Computed values

Calculations on p-type transport in IrGa2 (space group No. 63) with r2SCAN with spin–orbit coupling (remark: The undoped crystal's own electrons and holes change the coefficient by 10 μV/K or more up to 10²¹ per cm³ at 300 K, up to 10²¹ at 600 K and up to 10²¹ at 900 K, and the second set's often at heavier doping and lower temperature too. Those values hang on the overlap, and on giving electrons and holes the same relaxation time. HSE06 gives these bands no gap) yield an absolute Seebeck coefficient S(T = 900 K) at doping level N = 1e+18 cm⁻³ of 3 uV/K, an absolute Seebeck coefficient S(T = 900 K) at doping level N = 1e+19 cm⁻³ of 3 uV/K and an absolute Seebeck coefficient S(T = 900 K) at doping level N = 1e+20 cm⁻³ of 3 uV/K.

With r2SCAN+rVV10, we obtain for CaYAuTe3 (space group Pnma) an electric field gradient V_zz at Au of 6.68 ×10²¹ V/m², an Au quadrupolar asymmetry parameter η_Q of 0.54, an abs(C_Q) for Au of 88.4 MHz and a highest Au NQR frequency of 46.3 MHz.

With r2SCAN with HSE06 band edges, we obtain for a Fe-for-Hf substitution (FeHf) in Hf2N2S (space group No. 164) (remark: further charges may be stable) an acceptor level (0/−1) above E_v of 0.34 eV and a double acceptor level (−1/−2) below E_c of 0.09 eV.

With r²SCAN, we obtain for Ca3Pu2TiN6 (space group No. 8) a magnetic moment on the plutonium atom of 3.64 μ_B and a magnetic moment on the titanium atom of 0.10 μ_B.

Calculations on Co on Sc's site in YScO3 (space group P63cm) (in the growth that favours it most) with r2SCAN with HSE06 band edges yield a formation energy ΔE_f with the Fermi level at the center of the bandgap of 0.53 eV.

With r²SCAN, we obtain for VCrFeGa (space group No. 216) a Ga 4s orbital occupancy per atom of 1.2, an occupied Ga 4s band centre relative to E_F of -7.82 eV, a Ga 4p orbital occupancy per atom of 2.8 and an occupied Ga 4p band centre relative to E_F of -3.66 eV.

With r²SCAN, we obtain for the 197Au Mössbauer resonance in Y4Pt3Au (space group No. 25) a quadrupole splitting (QS) at the Au site of 2.07 mm/s, an electric field gradient V_zz at Au of 17.7 ×10²¹ V/m² and an Au quadrupolar asymmetry parameter η_Q of 0.80.

Calculations on p-type transport in W2MoTe4Se2 (space group No. 156) with r2SCAN with spin–orbit coupling (remark: The undoped crystal's own electrons and holes change the coefficient by 10 μV/K or more up to 10¹⁸ per cm³ at 300 K, up to 10¹⁹ at 600 K and up to 10²⁰ at 900 K, and the second set's often at heavier doping and lower temperature too. Those values, of which some even have their sign reversed, hang on the gap, and on giving electrons and holes the same relaxation time. r2SCAN usually makes a gap too narrow. HSE06 gives these bands a gap of 0.38 eV) yield a largest ratio of power factor to scattering time at 600 K with a thermopower of at least 100 μV/K in magnitude of 3.6 ×10¹⁰ W/(m K² s).